Calculated properties

| Formula | Space group | Case | Theory | Remark | Result |
|---|---|---|---|---|---|
| unsupported 6-cation-layer (100) slab cleaved from ferroelectric o-HfO2 (Pca21) | - | polar axis c, with 1 × (O replaced by 2 Cl) on each face per 25 Å² cell | PBEsol on r²SCAN+rVV10 geometries | not checked against measurements; the bare film is only metastable | ΔE_rxn per O exchanged for 2 Cl (clean-slab reference, HCl consumed, H2O formed, negative if favored) -0.881 eV |
| otherwise hydrogen-covered germanium (110) face | - | loss peak (mostly the Ge-H stretch of GeH bonded to three Ge) in the infrared difference spectrum (after less before, reacting groups only, field normal to the surface, 20 cm-1 line width) of the step AsH3(g) → AsH2* + H* (at two bonded surface atoms (bare Ge and bare Ge)), 1.4 nm² cell | r²SCAN+rVV10 | not checked against measurements; the product may have lower forms | I_IR lost per cell (one line of equal height) 17 km/mol |
| c-Si | - | nearest-neighbor Se_Si–Se_Si pair, charge +1, spin 1/2, about D3d symmetry, nucleus: Si with 3 Si at 2.32 to 2.35 Å and 1 Se at 2.40 Å, with the most spin, mean of 6 alike | DD-PBE0 on HSE06 geometries | probably depends on the cell's size; sensitive to the k-mesh; the isotropic part lacks core polarization | A_iso(²⁹Si) -12.8 MHz; anisotropic HF interaction constant b for ²⁹Si (defined by A∥ = a + 2b) -5.45 MHz |
| Σ5 (210)[001] symmetric tilt GB in CsCl-type NiAl with Co on Al sites | - | 5.45 solute atoms per nm² | DFT (r2SCAN) | - | closest Co-Ni approach 2.50 Å; closest Co-Al approach 2.65 Å; nearest-neighbour Co–Co spacing (minimum) 2.86 Å; Co solute Bader net charge -0.18 e; GB expansion along the plane normal, referenced to the clean GB -0.14 Å; Co impurity moment 1.77 μ_B |
| rutile (O2Ti) | - | Hg_Ti, net spin 0 μB at charge 0 and 1 μB at charge -1, in a metastable form at charge -1 | DD-r²SCAN | one charge is never the lowest (negative U); the carrier changes its orbital on the way; depends on the cell's size; the host also self-traps holes; such barriers missed their lab check, and real ones can be far lower | ΔE_b for hole capture, q = -1 (classical, from potential energy curves along the configuration coordinate) 1.69 eV |
| wurtzite GaN | P63mc, No. 186 | nearest-neighbor Sn_Ga–Fe_Ga pair, net spin 5 μB at charge +1 and 4 μB at charge 0, in a metastable form at charge 0 | hybrid DFT (HSE06) | - | offset ΔQ of the potential energy curve minima for charge states +1 and 0 0.93 amu^½ Å; maximum ionic displacement between the +1 and 0 charge states 0.09 Å |
| bulk diffusion of In in Ir | - | - | DFT (r2SCAN) | this method missed its lab check | substitutional In energy relative to the most stable In site there 0.00 eV; relative stability of the In_Ir–V_Ir pair (energy above the most stable In state there) 1.32 eV |
| a shorted capacitor of wurtzite Ga0.67Sc0.33N (0001) between Rh(111) electrodes | - | 8 cation planes thick, ordered alloy with zigzag chains of the rarer cation, fcc Rh strained to fit the film, abrupt single-domain model, planes counted from the interface that the polarization points away from | r²SCAN+rVV10 | not checked against measurements | average atoms-in-molecules (AIM) charge per cation in cation layer 7 1.69 e; average atoms-in-molecules (AIM) charge per cation in cation layer 8 1.51 e |